{"compound": "Co", "space_group": "P63/mmc", "system": "cleavage through a sheet of interstitial N in the (0001) plane, 4.78 N per nm² or 1 per 4 primitive cells of the plane, neutral cell, cut between atomic planes 1.98 Å apart", "method": "PBEsol", "remark": "not checked against measurements", "change in relaxed work of separation per N atom (bulk-to-surface segregation energy, negative if embrittling) [eV]": -0.98, "relative shift of the relaxed separation work from the pure-crystal value [%]": -14.9, "relaxed W_sep (total for the two surfaces) [J m⁻²]": 4.31}
{"compound": "AlN (aluminum nitride)", "space_group": "P6_3mc, no. 186", "system": "cleavage along a (10-10) plane decorated with N interstitials, wurtzite phase, N areal density 1.62 nm⁻², i.e. 1 per 4 in-plane primitive cells, neutral supercell, interlayer spacing of 1.79 Å at the cut, mixed Al and N termination on each side", "method": "PBEsol on rescaled r2SCAN geometries", "remark": "not checked against measurements; may depend on the slab's thickness", "change in relaxed work of separation per N atom (bulk-to-surface segregation energy, negative if embrittling) [eV]": -2.13, "relative shift of the relaxed separation work from the pure-crystal value [%]": -11.7, "relaxed W_sep (total for the two surfaces) [J m⁻²]": 4.14}